O9Sr3Ti2Zr [No. 164], +1.5% equibiaxial strain in (11-20)
functional: PBEsol
remark: doubtful
hole effective mass m_h* harmonically averaged over directions: 1.208 m₀

F3Y [No. 225], lattice parameters set to BiF3 values
functional: PBEsol
hole effective mass m_h* harmonically averaged over directions: 2.628 m₀

ordered CuIn0.5Al0.5Se2 [No. 164], uniaxial [11-20] strain of +0.75%
functional: PBE
hole effective mass m_h* harmonically averaged over directions: 0.627 m₀
strain energy: 0.180 meV per atom
applied uniaxial stress (σ > 0 for tension): 0.364 GPa

YLu2AlN4 [R3m]
functional: r2SCAN
hole effective mass m_h* harmonically averaged over directions: 0.393 m₀

ordered Sn0.125Si0.875C [No. 156]
functional: PBE
hole effective mass m_h* harmonically averaged over directions: 0.615 m₀

SiO2 [C2]
functional: PBE
remark: doubtful
hole effective mass m_h* harmonically averaged over directions: 3.697 m₀

BiBr [No. 12], lattice parameters set to BiI values
functional: r²SCAN+D3(BJ)
hole effective mass m_h* harmonically averaged over directions: 0.776 m₀

La3YO6 [R-3]
functional: PBE
remark: doubtful
hole effective mass m_h* harmonically averaged over directions: 2.101 m₀